Calculated properties

At the r2SCAN+D4 level, Cd2Si2As3P (space group C2) shows a mh* (harmonic average over directions) of 0.195 m_0.
At the PET-OMAD-S (machine-learned potential) level, Nb3Al8 (space group C2/m, no. 12) shows a formation enthalpy of -0.36 eV atom⁻¹.